First-principles data

At the LAK with a full core hole on r2SCAN geometries level, an O atom (neighbours Ga at 1.93 Å (which has 4 O), In at 2.08 Å (5 O), In at 2.23 Å (6 O); 1.95 Å from the defect) at an O vacancy (charge +2; the missing O was bonded to 3 In and 1 Zn; nearest metals In at 2.1 Å, In at 2.4 Å, In at 2.7 Å, Zn at 2.8 Å and Zn at 3.4 Å) in amorphous 2:1:3 indium-gallium-zinc oxide (remark: such values missed their lab check; a learned potential made the glass; includes a lasting rearrangement of the glass) shows a shift of the onset of the O K-edge absorption (relative to the same atom without the defect) of -0.89 eV and a shift of the centroid of the O K-edge absorption (relative to the same atom without the defect) of -0.18 eV.